Calculated properties

B8 beryllium telluride by r²SCAN+rVV10 -> formation energy 0.08 eV atom⁻¹
rhombohedral Sc₄Ti₃WN₈ (R3̄m) by DFT-PBEsol -> magnetic moment 0.00 μ_B/atom
orthorhombic Ta₁₀Ni₂Rh₃ (Pnnm), (301) slab, no spin by DFT-r2SCAN -> surface energy 2.75 J/m^2
orthorhombic BeSiO₃ (Ibam) by DFT-r2SCAN -> elastic shear modulus 65 GPa, E 157 GPa